DFT results

We ran DFT-r2SCAN on a sheet of NbWS4 (+1.6% biaxial strain in its plane) and found that its work function is 6.12 eV.
When TaWMo2As4 in Pmm2, orthorhombic is calculated with DFT-PBE, the energy of formation is -0.20 eV/atom.
We ran DFT-PBE on SnSi3CGe3 in Cm, monoclinic (under biaxial strain of -2.25% in the (001) plane) and found that its volume is 19.4 Å³/atom.
We ran SevenNet-l3i5 (machine-learned potential) on PdNiSi2 in Pmn21, orthorhombic (under biaxial strain of +0.5% in the (100) plane) and found that its volume is 13.7 Å³/atom.
When PbMoCSn in Pmm2, orthorhombic is calculated with PET-OMAD-S (machine-learned potential), the energy of formation is 0.76 eV/atom.
When an atomically thin sheet of ordered ReS1.5Se0.5 is calculated with DFT-r2SCAN (remark: doubtful), the work function is 4.43 eV.
We ran DFT-PBE on HfSi5N8 in Pm, monoclinic and found that its volume is 11.6 Å³/atom.
We ran LAK on Cd4Zn2SSe5 in P3m1, trigonal (under biaxial strain of -1% in the (0001) plane) and found that its mean electron mass is 0.14 m_e.
When Ca2TaO4 in Cmce, orthorhombic is calculated with optB88-vdW, the density of states within about 0.4 eV of the Fermi level is 0.361 states/eV per atom.
When KCu3VS4 in P-43m, cubic is calculated with DFT-PBEsol, the volume is 20.5 Å³/atom.
When In6NP3Sb2 in P3m1, trigonal is calculated with MACE-MPA-0 (machine-learned potential), the bulk modulus is 57 GPa.
We ran HSE06@PBE on ZnSnS3 in P3m1, trigonal (initial space group P3m1) and found that its calculated smallest direct gap is 1.953 eV.
We ran DFT-PBE on ordered Ta0.5Nb0.5C in P-6m2, hexagonal (P = 5 GPa, initial space group P3m1) and found that its lattice constant a is 3.675 Å, its lattice constant c is 4.412 Å, its density is 9.583 g/cm³, its mean distance to the nearest neighbour is 2.122 Å and its shortest distance from Nb to another atom is 2.122 Å.
We ran DFT-PBE on Rb3NbS4 in I-42m and found that its energy of formation is -1.20 eV/atom.
We ran HSE03 on VSi3C4 in P3m1, trigonal and found that its largest spin moment on one atom is 0.809 μB.
When ordered BaZr0.5Ti0.5O3 in P4mm, tetragonal (under biaxial strain of -1.5% in the (110) plane) is calculated with rigid-ion Morse (force field), the volume is 13.6 Å³/atom.